We ran LAK on r²SCAN geometries on an O atom (neighbours Ga at 1.91 Å (which has 4 O), Zn at 1.92 Å (2 O), Zn at 2.12 Å (4 O), In at 2.27 Å (6 O); 3.37 Å from the defect) at an O vacancy holding one H (charge 0; as H on metal; the missing O was bonded to 1 In and 2 Zn; nearest metals Zn at 1.5 Å, Zn at 2.2 Å, In at 2.3 Å, Ga at 3.0 Å and Zn at 3.4 Å) in reduced-density amorphous InGaZnO₄ (ρ = 5.53 g cm⁻³) (remark: not checked against measurements; a learned potential made the glass; it may ionize in a larger cell; this form is never the stable one in HSE06) and found that its ¹⁷O a_iso is -55.7 MHz, its smallest-magnitude principal value of the ¹⁷O hyperfine tensor is -48.9 MHz, its principal ¹⁷O hyperfine coupling constant of intermediate magnitude is -49.1 MHz and its largest-magnitude principal component of the oxygen-17 hyperfine interaction is -69.1 MHz.